Simulation summary

TiZr5C6 (space group C2/m, No. 12) was studied in DFT (r2SCAN), where its shortest distance between two atoms equals 2.267 Å. The (110) surface of Ru5Pt4 (space group I4/mmm) (11.5 Å film) was studied in DFT-LDA (remark: doubtful: it includes the strain energy of another functional's geometry), where its surface energy equals 2.66 J/m2. The (001) surface plane of ZnZr2Mg2 (space group I4/mmm, No. 139) (10.3 Å film) was studied in hybrid DFT (HSE06), where its work function equals 2.84 eV. Within DFT (PBEsol), W replacing Ir (W_Ir) in L12 Ir3V (1 in 24) is found to have a substitution energy of 0.65 eV. Within BLYP, substitutional Pt (PtNb) in Nb (1 in 32) is found to have a density of states within about 0.4 eV of the Fermi level of 1.315 states/eV per atom. Within DFT (r2SCAN), Mn6Ag6Na6Te11S (space group P31m, No. 157) (remark: not the ground state) is found to have a calculated widest gap near the Fermi level of 0.878 eV and a calculated gap between filled and empty levels of 0.878 eV. A 2D slab of CaSr2I6 (space group C2/m, No. 12) (1 layer) was studied in DFT-LDA, where its calculated smallest direct gap equals 4.037 eV. Sc3S2 (space group R-3m, No. 166) was studied in r2SCAN+D3(BJ), where its density of states within about 0.4 eV of the Fermi level equals 0.745 states/eV per atom.